Calculations on an In atom (neighbours O at 2.10, 2.10, 2.11 and 2.15 Å; H at 1.85 Å; nearest metal Zn at 3.25 Å; 1.85 Å from the defect) at interstitial H (charge -1; as H on metal; nearest metals In at 1.9 Å, In at 2.1 Å, Ga at 3.1 Å, Zn at 3.3 Å and Zn at 3.5 Å) in a-InGaZnO4 (low density, 5.24 g/cc) with r2SCAN (remark: such values missed their lab check, which had only other elements; a learned potential made the glass; usually not the lowest form at this charge) yield a C_Q(¹¹⁵In) of 199 MHz and a η_Q of 0.27.